DFT results

| compound | symmetry | system | functional | result |
|---|---|---|---|---|
| KHgTlTe | F-43m | - | vdW-DF-cx | computed Eg 1.3 eV |
| CoPt2O6 | - | thin (10-10)-oriented layer, thickness t ≈ 13 Å (ordered-cell indices), Se substitution at the outermost O sites | PBEsol | avg. NN distance rNN 2.003 Å; distance between the outermost atomic planes 15.24 Å; substituent–host nearest-neighbor distance in the film 2.373 Å |
| MgSiO3 post-perovskite | Cmcm | Br substituting for O (site 2 of 2), 1 in 36 | r2SCAN | ΔE_sub 11.1 eV |
| V3W5 | Im-3m | Ti substituting for W (next to 6 V and 2 W), 1 in 20 | r2SCAN | N(E) within ~0.4 eV of EF 0.758 states/eV per atom |
| monoclinic SrPbTi6O14 | Pm | - | MACE-MPA-0+D3(BJ) (machine-learned potential) | Debye temperature from elastic wave velocities 512.1 K |
| monoclinic Ca3Sn2PbHg3O6Cl6 | Cm | - | HSE06 | crystallographic density Dx 5.619 g/cm³; avg. NN distance rNN 2.350 Å; cell length a 12.02 Å; lattice parameter b 11.10 Å; cell length c 7.703 Å; lattice parameter β (conventional cell) 122.0 degrees |
| trigonal Sn3Si5Ge8 | P3m1 | In-on-Si substitution (In_Si) (site 1 of 5), 1/15 substitution | r2SCAN | cell length a 4.061 Å; cell length c 27.09 Å; ⟨d⟩ from the doped site to its 4 NNs 2.619 Å; relative change in volume per atom 0.957 % |
| tetragonal Cu2CdGeTe4 | I-42m | Se-on-Cd substitution (Se_Cd), 1/4 substitution | PBEsol | ΔE_sub 1.7 eV |
| tetragonal Sr2Ag | I4/mcm | (101) facet, film 15.8 angstroms in thickness | HSE06 | computed Eg 0.0 eV |
| cubic BaLaAl2O6 | Fm-3m | - | PBEsol | N(E) within ~0.4 eV of EF 0.623 states/eV per atom |
| Pd3In2Sb | - | thin (110)-oriented layer, thickness t ≈ 12 Å (ordered-cell indices), Tl substitution at the outermost In sites | HSE06 | N(E) within ~0.2 eV of EF 0.362 states/eV per atom |
| orthorhombic copper indium telluride | Pmn21 | neutral native Cu interstitial (Cu_i), relative to the pure elements, supercell of 32 atoms | PBEsol | defect formation energy 0.9 eV |